Computed values

With HSE06, we obtain for RaVN₂F₄ [I-4m2, #119] an E<sub>f</sub> of -2.5 eV atom⁻¹.

Calculations on Sr<sub>5</sub>TlAl<sub>5</sub> [P-6m2, #187] with r2SCAN yield a crystal density of 4.02 g cm⁻³, an energy above the convex hull of competing phases of -8 meV/atom, a cohesive energy of 2.97 eV atom⁻¹ and a DOS at the Fermi level of 0.58 per eV per atom.

With r2SCAN, we obtain for In3GaS4 [P-6m2] a calculated smallest direct gap of 1.39 eV.

With HSEsol, we obtain for MgInPTe [I212121] an E<sub>f</sub> of -0.6 eV atom⁻¹.